## WReAl in P4/mmm
DFT (r2SCAN) results
formation energy: -0.26 eV/atom

## tungsten trioxide in P63
a switching path (energies and Berry phases in LDA) results
ideal switching field: 1.8 MV/cm